DFT results

| formula | symmetry | method | magnetic moment per atom [μ_B/atom] |
|---|---|---|---|
| Li₄AsCl | I4₁/amd | DFT (r2SCAN) | 0.0 |